Task: estimate the r²SCAN result for a (121)-oriented surface of orthorhombic perovskite ErAlO3.
Answer: surface formation energy 1.8 J m⁻²